Simulation summary

With r2SCAN, we obtain for PbCd2S3 (#44) a wavenumber of the lowest-lying optical phonon at the Brillouin zone centre (negative if imaginary) of 26.89 cm⁻¹, a relative permittivity ε_r (electronic contribution, averaged over directions) of 5.830 and a zero-frequency electronic refractive index (directional average) of 2.414.

Calculations on Mg2Pb3S3Se2 (#166) (+2% biaxial strain in the (10-10) plane, other dimensions held) with r2SCAN yield a wavenumber of the lowest-lying optical phonon at the Brillouin zone centre (negative if imaginary) of 27.10 cm⁻¹.